Computed values

* Y2PdZn4Ga3 in P-4m2: DFT (r2SCAN) Vzz at the Y nucleus 3.44 ×10²¹ V/m², asymmetry parameter η of the Y EFG tensor 0.69, Vzz at the Pd nucleus -3.21 ×10²¹ V/m², asymmetry parameter η of the Pd EFG tensor 0.00, absolute value of eQV_zz/h at the palladium nucleus 51.2 MHz, highest nuclear quadrupole resonance frequency of palladium 15.4 MHz